Relaxed structures from a DFT study of a vacancy of Sb next to interstitial H in GaSb (F-43m)

They can include metastable forms, forms that only their symmetry keeps from distorting, and reference structures, such as a clean host or a free molecule. Many lattices were held, and may come from another functional. Learned potentials proposed many of the starting structures, and made any amorphous part.

A supercell with the defect (32 Ga, 1 H and 31 Sb atoms), relaxed in r2SCAN:
64
Lattice="0.0002 0 -12.2639 12.2651 0 -0.0002 0 -12.2653 0" pbc="T T T"
Ga 9.215 -9.215 -12.258
Ga 9.231 -3.002 -12.254
Ga 6.109 -0.003 -12.262
Ga 3.12 -9.158 -12.211
Ga 0.054 -6.153 -12.245
Ga 6.177 -6.121 -12.245
Sb 10.935 -1.454 -10.938
Sb 1.556 -10.762 -10.805
Sb 7.673 -10.75 -10.738
Sb 10.738 -7.667 -10.733
Sb 4.643 -7.627 -10.687
Sb 1.569 -4.616 -10.709
Sb 7.703 -4.562 -10.723
Sb 4.594 -1.556 -10.736
Ga 12.263 -3.04 -9.263
Ga 9.279 -0.017 -9.283
Ga 0.002 -9.232 -9.237
Ga 6.145 -9.216 -9.186
Ga 3.084 -6.121 -9.153
Ga 9.204 -6.125 -9.199
Ga 6.138 -3.052 -9.193
Ga 3.068 -0.003 -9.221
Sb 4.593 -10.75 -7.658
Sb 10.735 -10.741 -7.682
Sb 1.543 -7.696 -7.672
Sb 7.664 -7.659 -7.666
Sb 10.739 -4.565 -7.692
Sb 1.529 -1.534 -7.684
Sb 7.657 -1.503 -7.673
Sb 4.606 -4.562 -7.628
Ga 12.243 -6.132 -6.172
Ga 9.171 -3.064 -6.16
Ga 0.034 -12.237 -6.147
Ga 3.072 -9.215 -6.116
Ga 9.184 -9.206 -6.147
Ga 6.132 -6.123 -6.125
Ga 3.074 -3.003 -6.1
Ga 6.047 -0.017 -6.051
Sb 1.532 -10.738 -4.561
Sb 7.648 -10.741 -4.597
Sb 4.597 -7.666 -4.593
Sb 10.706 -7.641 -4.624
Sb 1.581 -4.628 -4.607
Sb 7.639 -4.564 -4.592
Sb 10.699 -1.475 -4.632
Sb 4.392 -1.456 -4.397
Ga 12.042 -3.261 -3.287
Ga 6.094 -9.231 -3.065
Ga 12.225 -9.177 -3.108
Ga 9.159 -6.132 -3.087
Ga 6.066 -3.041 -3.067
Ga 9.182 -12.238 -3.033
Ga 3.084 -6.153 -3.012
Ga 2.6 -0.056 -2.659
Sb 4.525 -10.761 -1.511
Sb 10.769 -10.737 -1.537
Sb 1.537 -7.703 -1.529
Sb 7.659 -7.696 -1.522
Sb 4.621 -4.617 -1.497
Sb 10.723 -4.629 -1.483
Sb 7.646 -1.535 -1.538
H 2.15 -2.196 -0.918
Ga 0.407 -0.054 -0.468
Ga 3.064 -3.088 -0.003

A supercell with the defect (32 Ga, 1 H and 31 Sb atoms), relaxed in HSE06:
64
Lattice="0.0002 0 -12.2639 12.2651 0 -0.0002 0 -12.2653 0" pbc="T T T"
Ga 9.218 -9.217 -12.258
Ga 3.073 -3.097 -12.258
Ga 9.234 -2.998 -12.253
Ga 6.109 -0.004 -12.258
Ga 3.122 -9.153 -12.208
Ga 0.056 -6.154 -12.244
Ga 6.181 -6.123 -12.243
Sb 10.945 -1.448 -10.949
Sb 1.561 -10.76 -10.805
Sb 7.674 -10.749 -10.738
Sb 10.738 -7.667 -10.734
Sb 4.646 -7.626 -10.685
Sb 1.569 -4.62 -10.704
Sb 7.706 -4.561 -10.724
Sb 4.6 -1.559 -10.73
Ga 12.263 -3.037 -9.266
Ga 9.283 -0.02 -9.288
Ga 0.004 -9.235 -9.239
Ga 6.147 -9.217 -9.183
Ga 9.208 -6.125 -9.198
Ga 6.142 -3.055 -9.188
Ga 3.072 -0.004 -9.221
Ga 3.086 -6.123 -9.149
Sb 4.592 -10.749 -7.657
Sb 10.733 -10.741 -7.685
Sb 1.543 -7.7 -7.672
Sb 7.664 -7.657 -7.666
Sb 10.739 -4.562 -7.695
Sb 1.529 -1.534 -7.685
Sb 7.657 -1.5 -7.673
Sb 4.606 -4.561 -7.625
Ga 0.034 -12.237 -6.151
Ga 12.244 -6.134 -6.177
Ga 9.169 -3.063 -6.163
Ga 3.072 -9.217 -6.113
Ga 9.183 -9.207 -6.148
Ga 6.132 -6.125 -6.123
Ga 3.077 -2.998 -6.097
Ga 6.042 -0.019 -6.047
Sb 1.525 -10.734 -4.563
Sb 7.646 -10.741 -4.598
Sb 4.597 -7.667 -4.593
Sb 10.701 -7.636 -4.629
Sb 1.585 -4.635 -4.614
Sb 7.636 -4.561 -4.592
Sb 10.693 -1.471 -4.638
Sb 4.381 -1.448 -4.386
Ga 12.015 -3.292 -3.316
Ga 6.092 -9.235 -3.062
Ga 12.221 -9.171 -3.111
Ga 9.153 -6.134 -3.086
Ga 6.065 -3.037 -3.068
Ga 9.179 -12.237 -3.032
Ga 3.087 -6.155 -3.01
Ga 2.584 -0.039 -2.642
Sb 4.525 -10.76 -1.505
Sb 10.768 -10.733 -1.542
Sb 1.536 -7.702 -1.53
Sb 7.658 -7.7 -1.523
Sb 4.626 -4.62 -1.497
Sb 10.716 -4.635 -1.482
Sb 7.645 -1.534 -1.537
H 2.157 -2.204 -0.91
Ga 0.423 -0.038 -0.482

A supercell with the defect (32 Ga, 1 H and 31 Sb atoms), relaxed in PBEsol:
64
Lattice="0.0002 0 -12.2639 12.2651 0 -0.0002 0 -12.2653 0" pbc="T T T"
Ga 9.214 -9.212 -12.257
Ga 9.228 -3.007 -12.255
Ga 6.108 -0.003 -12.261
Ga 3.118 -9.167 -12.213
Ga 0.055 -6.15 -12.249
Ga 6.168 -6.115 -12.249
Sb 10.921 -1.457 -10.928
Sb 1.548 -10.772 -10.812
Sb 7.672 -10.75 -10.738
Sb 10.739 -7.664 -10.735
Sb 4.639 -7.629 -10.692
Sb 1.568 -4.602 -10.722
Sb 7.699 -4.563 -10.724
Sb 4.598 -1.556 -10.732
Ga 12.259 -3.043 -9.26
Ga 9.273 -0.012 -9.274
Ga 6.143 -9.215 -9.188
Ga 12.262 -9.234 -9.238
Ga 3.082 -6.115 -9.163
Ga 9.203 -6.125 -9.198
Ga 6.14 -3.052 -9.19
Ga 3.068 -0.003 -9.222
Sb 4.592 -10.75 -7.659
Sb 10.737 -10.743 -7.678
Sb 1.544 -7.695 -7.678
Sb 7.664 -7.662 -7.666
Sb 10.738 -4.57 -7.688
Sb 1.527 -1.536 -7.686
Sb 7.658 -1.506 -7.673
Sb 4.606 -4.564 -7.632
Ga 12.242 -6.137 -6.167
Ga 9.173 -3.065 -6.157
Ga 0.04 -12.236 -6.143
Ga 3.073 -9.213 -6.117
Ga 9.186 -9.206 -6.145
Ga 6.132 -6.125 -6.127
Ga 3.074 -3.007 -6.103
Ga 6.056 -0.012 -6.058
Sb 1.551 -10.752 -4.555
Sb 7.652 -10.743 -4.594
Sb 4.596 -7.665 -4.592
Sb 10.714 -7.653 -4.617
Sb 1.579 -4.627 -4.607
Sb 7.642 -4.569 -4.592
Sb 10.695 -1.469 -4.636
Sb 4.402 -1.458 -4.411
Ga 12.061 -3.23 -3.27
Ga 6.093 -9.234 -3.068
Ga 12.231 -9.199 -3.101
Ga 9.164 -6.137 -3.09
Ga 6.07 -3.043 -3.072
Ga 9.187 -12.236 -3.025
Ga 3.081 -6.15 -3.01
Ga 2.613 -0.103 -2.668
Sb 4.518 -10.773 -1.519
Sb 10.777 -10.751 -1.516
Sb 1.535 -7.709 -1.531
Sb 7.653 -7.694 -1.522
Sb 4.608 -4.601 -1.498
Sb 10.723 -4.627 -1.487
Sb 7.644 -1.536 -1.538
H 2.149 -2.099 -0.917
Ga 0.398 -0.103 -0.453
Ga 3.05 -3.051 -0.016

A supercell with the defect (32 Ga, 1 H and 31 Sb atoms), relaxed in RPBE:
64
Lattice="0.0002 0 -12.2639 12.2651 0 -0.0002 0 -12.2653 0" pbc="T T T"
Ga 9.219 -9.217 -12.251
Ga 0.058 -6.154 -12.251
Ga 3.119 -9.174 -12.212
Ga 6.178 -6.121 -12.245
Ga 9.233 -2.999 -12.25
Sb 10.947 -1.44 -10.955
Sb 1.528 -10.787 -10.835
Sb 4.579 -1.551 -10.752
Sb 7.668 -10.759 -10.743
Sb 10.738 -7.66 -10.731
Sb 4.642 -7.634 -10.688
Sb 1.568 -4.611 -10.715
Sb 7.702 -4.558 -10.721
Ga 12.253 -3.036 -9.271
Ga 9.283 -0.019 -9.287
Ga 6.145 -9.224 -9.186
Ga 12.261 -9.24 -9.244
Ga 3.085 -6.121 -9.153
Ga 9.204 -6.121 -9.192
Ga 6.129 -3.044 -9.2
Ga 3.052 0 -9.232
Sb 4.588 -10.758 -7.662
Sb 10.735 -10.745 -7.678
Sb 1.541 -7.7 -7.67
Sb 7.665 -7.663 -7.667
Sb 10.74 -4.559 -7.687
Sb 1.524 -1.54 -7.687
Sb 7.657 -1.501 -7.673
Sb 4.609 -4.559 -7.628
Ga 12.248 -6.119 -6.161
Ga 0.046 -12.231 -6.142
Ga 3.079 -9.217 -6.112
Ga 9.188 -9.202 -6.143
Ga 6.139 -6.122 -6.128
Ga 9.182 -3.053 -6.148
Ga 3.08 -2.999 -6.098
Ga 6.044 -0.018 -6.047
Sb 7.653 -10.744 -4.595
Sb 4.6 -7.66 -4.593
Sb 10.714 -7.64 -4.617
Sb 1.587 -4.611 -4.591
Sb 7.643 -4.559 -4.591
Sb 10.713 -1.462 -4.619
Sb 1.562 -10.76 -4.543
Sb 4.375 -1.44 -4.384
Ga 12.126 -3.166 -3.205
Ga 6.086 -9.239 -3.07
Ga 12.224 -9.202 -3.107
Ga 9.17 -6.119 -3.082
Ga 6.06 -3.036 -3.078
Ga 9.19 -12.23 -3.02
Ga 3.08 -6.154 -3.008
Ga 2.543 -0.141 -2.623
Sb 4.495 -10.788 -1.539
Sb 10.788 -10.76 -1.504
Sb 1.534 -7.718 -1.533
Sb 7.661 -7.7 -1.525
Sb 4.615 -4.61 -1.498
Sb 10.739 -4.611 -1.479
Sb 7.644 -1.54 -1.542
H 2.104 -2.17 -0.962
Ga 0.443 -0.141 -0.523
Ga 3.032 -3.065 -0.034
Ga 6.099 0 -0.015
